DFT (PBEsol) gives cesium strontium chloride (Cm) (uniaxial strain ε = -1.5% along [100]) (remark: doubtful) a hole eff. mass (directional harmonic avg.) of 2.135 m0.